First-principles data

BeGaAlSiN4 in I-4, (102) surface
functional: DFT-r2SCAN
surface energy γ: 2.47 J m-2

Ba2GaNbO6 in P-3m1, (11-20) facet
functional: DFT-r2SCAN
remark: may be polar
surface energy γ: 1.99 J m-2

Dy15Mg2I16Cl31 in P1, (101) facet
functional: r²SCAN+rVV10
remark: perhaps lowered by a distortion
surface energy γ: 0.19 J m-2

BaMgH3F in Pnma, (110) facet
functional: DFT-r2SCAN
surface energy γ: 0.22 J m-2

CaO in P63/mmc, (10-10) facet
functional: DFT-r2SCAN
surface energy γ: 1.15 J m-2
lab value: CaO (Fm-3m): mean surface energy = 1.31 J/m² (298 K, surface enthalpy)

Mg6V11TcO36 in Cm, (201) facet
functional: DFT-r2SCAN
surface energy γ: 0.66 J m-2

Ni18Ge7Si2 in R3m, (01-12) facet, no spin
functional: DFT-r2SCAN
surface energy γ: 1.75 J m-2

Ge2Si in P-42m, (001) facet
functional: DFT-r2SCAN
remark: may be polar
surface energy γ: 1.17 J m-2